* TaNb3B4 in Pm-3m: WC (remark: doubtful: it includes the strain energy of another functional's geometry) ΔH_f -0.64 eV atom⁻¹
* Ti₂HfSe in Cmcm: r2SCAN density of electronic states g(E) within roughly 0.2 eV on either side of the Fermi level 0.634 states/eV per atom
* AsP3, Te substituting for As in a sheet, 1 in 12: r²SCAN+rVV10 (remark: doubtful) valence band maximum below the vacuum level 5.21 eV
* Al₂TiCl₈ in C2/c: r²SCAN+D3(BJ) maximum site-projected spin moment 1.641 Bohr magnetons
* Mo₃Ta₅ in Pmm2, neutral Ta-on-Mo antisite (next to 4 Mo and 4 Ta), Mo-rich limit, 32-atom supercell: HSE06 (remark: doubtful: it includes the strain energy of another functional's geometry) formation energy 0.36 eV
* WCaO₄ in I4₁/amd: HISS computed lowest direct band-gap energy E_dir 6.920 eV
* Ni₂Ac₄Mg₂O₁₁N in Pm, closely spaced dopants: BEEF-vdW (remark: doubtful: the moment doesn't fit the electron count, so bands are partly filled on this k-mesh) total magnetization of the cell 1.878 Bohr magnetons, maximum site-projected spin moment 0.598 Bohr magnetons
* Al₃NP₂ in P3m1: r2SCAN a 3.636 angstrom, length of lattice vector c 17.65 angstrom
* SnRhIrHf in I-4m2, neutral Ir vacancy, 32-atom supercell: LDA (remark: doubtful: the average over energy may be far from the value at the Fermi level itself, and can even change the other way) density of electronic states g(E) within roughly 0.4 eV on either side of the Fermi level 0.371 states/eV per atom
* Ba2Rh2Zn in R-3m, (11-20) surface, 8.9 Å film: MACE-MPA-0 (machine-learned potential) surface formation energy 0.52 J m⁻²
* 2H-WTe₂, Bi-on-Te substitution, 1 out of 16: LDA (remark: doubtful: it includes the strain energy of another functional's geometry) substitution energy 1.59 eV
* Al5PSb4 in R3m, (11-20) surface, 4.3 Å film: r2SCAN valence band maximum below the vacuum level 5.55 eV